According to DFT (r2SCAN), ordered W0.375Mo0.625N (C2/m, #12) has an angle β between the conventional lattice vectors a and c of 90.02 deg.

According to DFT (PBEsol), RuFe (R-3m, #166) (remark: not the ground state) has a formation energy of 0.2 eV/atom.

At the DFT (r2SCAN) level, melilite-type Ba2ZnGe2O7 shows a direction-averaged hole mass mh (harmonic mean) of 3.086 m0.

At the hybrid DFT (HSE06) level, TiSnO4 (C2) shows a calculated band-gap energy of 3.9 eV.

According to revPBE, ZrTi2MoN4 (R3m) (at 3 GPa) has a density of electronic states g(E) within roughly 0.2 eV on either side of the Fermi level of 0.458 states/eV per atom.

At the DFT (PBEsol) level, YSc2InN4 (I-4m2, #119) (uniaxial [110] strain of -1%) (remark: doubtful) shows an average ε∞ of 10.73 and a n∞ (orientational average) of 3.275.

According to DFT (PBEsol), Al13Os4 (C2/m, #12) has a mean atomic volume of 15 A^3/atom.

At the DFT (PBE) level, Pb4HgSnTe6 (P-3m1, #164) shows a calculated lowest direct bandgap of 0.620 eV.